Computed values

formula	space group	method	remark	ΔE<sub>f</sub> [eV/atom]	experimental value
GeBi<sub>2</sub>SeTe<sub>3</sub>	Imm2	r2SCAN+rVV10	doubtful: it includes the strain energy of another functional's geometry	-0.10	-
ordered W<sub>0.5</sub>Mo<sub>0.5</sub>SSe	P-6m2	PBE+D3(BJ)	-	-0.77	-
WCoGe	P3<sub>1</sub>12	LDA	-	0.09	-
ordered Sn<sub>0.5</sub>Ge<sub>0.5</sub>Bi<sub>2</sub>Se<sub>4</sub>	C2/m	vdW-DF-C09	-	-0.42	-
Li<sub>4</sub>VH<sub>4</sub>	I4/m	PBEsol	not the ground state	-0.19	-
TiSiC<sub>2</sub>	P3m1	PBEsol	-	0.28	-
Si<sub>8</sub>C<sub>7</sub>Ge	Pm	PBE+D3	doubtful: it includes the strain energy of another functional's geometry	-0.05	-
InAlO<sub>3</sub>	R32	PBE	-	-2.16	-
ordered Mg<sub>1.5</sub>Zn<sub>1.5</sub>Ga<sub>2</sub>N<sub>4</sub>	C2	PBE	doubtful: it includes the strain energy of another functional's geometry	-0.23	-
SnCd<sub>3</sub>Hf<sub>4</sub>O<sub>12</sub>	Im-3	PBEsol	-	-2.61	-
SrAl<sub>2</sub>ZrO<sub>6</sub>	R32	r2SCAN	doubtful: it includes the strain energy of another functional's geometry	-3.34	-
WSn<sub>2</sub>	P6<sub>2</sub>22	AM05	-	0.42	-
ScYAl<sub>2</sub>O<sub>6</sub>	Imm2	PBE	-	-3.21	-
TiV	Pm-3m	PET-MAD-S 1.6 (machine-learned potential)	-	0.14	-
Mg2InAl3O8	Cm	SevenNet-0 (machine-learned potential)	-	-2.64	-
2H-AlN	-	PET-OMAD-S+D3(BJ) (machine-learned potential)	-	-1.55	formation enthalpy = -76.5 kcal/mol (298 K)